First-principles data

crystal & space group & case & measured & method & remark & result \\
\hline
HfCl$_{4}$ adsorbed on the clean InAs(110) surface & - & coverage 0.64 × 10¹⁴ cm⁻², molecular state & - & ωB97M-V//r2SCAN+rVV10 & the same calculation in r2SCAN+rVV10 missed its lab check & adsorbate binding energy E$_{b}$ (more negative = stronger binding) -1.36 eV \\
the gas-phase dissociative electron attachment e⁻ + GaCl(OEt) → GaCl + OEt⁻ & - & - & - & PBE0-D3(BJ)//ωB97X-D3(BJ) & not checked against measurements & thermochemical threshold E$_{th}$(0 K) -0.08 eV \\
wurtzite AlN with Be on 6.25% of the cation sites and compensating vacancies on 2.08% of the N sites & - & stress-free, one quasi-random Al45Be3N47 cell, uniform polarization reversal through the layered hexagonal structure & - & HSE06 on r2SCAN+rVV10 geometries & - & calculated electronic band gap (at the transition state) 2.4 eV \\
Y-doped wurtzite Al$_{0.67}$Sc$_{0.33}$N with Y on 8.33% of cation sites & - & (0001) film, 0% epitaxial strain, one Al$_{28}$Sc$_{16}$Y$_{4}$N$_{48}$ SQS supercell & - & GGA-PBEsol & not checked against measurements & static k value perpendicular to the c-axis at fixed strain 10.66; static dielectric constant parallel to c at constant strain, ε$_{∥}$^S 15.07 \\
anatase TiO$_{2}$/HfO$_{2}$ (001) superlattice & - & repeated bilayers of 2 and 2 cation planes, free of stress, P21/m symmetry, axes follow the ideal anatase cell, labeled so that a ≤ b & - & PBEsol on r2SCAN+rVV10 geometries & not checked against measurements & mean Born dynamical charge of hafnium in the a direction 5.17 e; mean Born charge of hafnium in the b direction 5.12 e; Born effective charge along c averaged over all Hf ions 5.53 e; mean Born dynamical charge of titanium in the a direction 6.15 e; mean Born charge of titanium in the b direction 5.83 e; Born effective charge along c averaged over all Ti ions 4.84 e \\
[Ga(C$_{2}$H$_{5}$O$_{7}$P$_{2}$)(OH)(H$_{2}$O)$_{2}$]− in water & - & trigonal bipyramidal, singlet, ligand bound by 2 phosphoryl O, protonated at alcohol O and phosphoryl O; ligand, in any protonation state: 1-hydroxyethane-1,1-diphosphonate & - & ωB97M-V/SMD//B3LYP-D4 with no outer waters & - & IAO charge on Ga 1.34 e; intrinsic atomic orbital charge on the 1-hydroxyethane-1,1-diphosphonate ligand -2.10 e; mean IAO fragment charge per aquo ligand 0.14 e; hydroxo ligand charge q(OH) from IAO population analysis -0.52 e; net atomic charge of the most positive H from IAO population analysis 0.434 e \\
1.3×10²¹ cm⁻³ As-doped SiC (polytype 4H, P63mc, Si-site dopant fraction 2.78%) & - & periodic array of neutral dopants, site beside 4 C (quasi-cubic), at the undoped r2SCAN lattice, site symmetry 3m & - & r2SCAN meta-GGA & not checked against measurements; another form is close in energy, and other methods may prefer it & mean As nearest-neighbour bond length 1.929 angstrom; d$_{min}$(As–NN) 1.929 angstrom; longest As nearest-neighbor bond length 1.930 angstrom; displacement of the As atom from its ideal lattice site 0.01 angstrom; mean nearest-neighbour distance at the substitution site in the pristine host 1.885 angstrom; mean normal strain (ε$_{xx}$ + ε$_{yy}$ + ε$_{zz}$)/3 on freeing the cell 0.131 % \\
niobium nitride (NbN) & P-6m2, no. 187 & - & NbN (ε, hexagonal, P63/mmc): formation enthalpy -234 kJ/mol & PBEsol on rescaled r2SCAN geometries & - & formation energy -1.4 eV atom⁻¹ \\
gaseous Sr(C5Me5) & - & name: (pentamethylcyclopentadienyl)strontium & - & ωB97M-V without VV10//ωB97X-D3(BJ) & - & μ$_{tot}$ 0.32 D \\
amorphous-phase In$_{2}$O$_{3}$ & - & quenched, defect-free, sample ID 2 & - & LAK ΔSCF on r2SCAN geometries & such values missed their lab check; a learned potential made the glass & offset of the average oxygen 1s minus indium 3d binding-energy difference from the crystalline In$_{2}$O$_{3}$ value -0.11 eV \\
an isolated pair of neutral Kr and Ag atoms & - & lowest electronic state found, relative to the separate atoms & - & scalar-relativistic CCSD(T) & not checked against measurements & two-body interaction energy at 0.45 Å separation 3455.7 eV; two-body interaction energy at 0.5 Å separation 2481.1 eV; two-body interaction energy at 0.7 Å separation 840.1 eV; two-body interaction energy at 0.8 Å separation 517.8 eV; two-body interaction energy at 0.9 Å separation 316.9 eV; two-body interaction energy at 1 Å separation 195.8 eV \\
the intermediate in the aqueous cleavage of the Ga-As bond of Ga(OH)2(H2O)-AsH2 (a cluster model of GaAs) by water & - & 4 further explicit waters, in pure water, hydrolysis; at this point: with the bond whole and no new group other than water on the metal & - & B3LYP-D4/C-PCM & - & Ga–As(leaving group) distance 2.490 angstrom \\
an N dangling bond (backed by three Ga) with added H near the interface of SiO2 on GaN(1-100) & - & 1.0 Å into the GaN from interface 1 & - & HSE06 hybrid DFT & one site in one model; a lower structure may be missing; not checked against measurements & binding energy (positive if bound) relative to interstitial H 5.7 Å into the GaN (Fermi level at the VBM of GaN) 2.07 eV; binding energy (positive if bound) relative to interstitial H 5.7 Å into the GaN (Fermi level at mid-gap of GaN) 3.48 eV; binding energy (positive if bound) relative to interstitial H 5.7 Å into the GaN (Fermi level at the CBM of GaN) 2.59 eV \\
reactant complex of the gas-phase protolysis Rh(acac)3 + HCl → Rh(acac)2Cl + Hacac & - & singlet; Hacac: acetylacetone (enol), acac: acetylacetonate & - & PBE0-D3(BJ)//ωB97X-D3(BJ) & not checked against measurements & H$_{rel}$ (298 K, separated reactants as zero) -37.3 kJ mol⁻¹ \\
low-density amorphous InGaZnO$_{4}$ (5.24 g/cm³) & - & O atom (bonded to 1 Ga and 2 Zn at 1.82 to 1.96 Å), quenched, defect-free, sample ID 3 & - & r2SCAN meta-GGA & such values missed their lab check; a learned potential made the glass & electric quadrupole coupling constant C_Q of the O-17 nucleus 4.53 MHz; asymmetry η$_{Q}$ of the quadrupole coupling tensor 0.46 \\
gas-phase reaction NH3 + SiCl(OSiH3)3 → HCl + Si(NH2)(OSiH3)3 & - & second reactant: a molecular model of a chloride; surface modeled: silica & - & PW6B95-D3(BJ)//ωB97X-D3(BJ) & not checked against measurements & Δ$_{r}$H(298 K) 31.2 kJ mol⁻¹ \\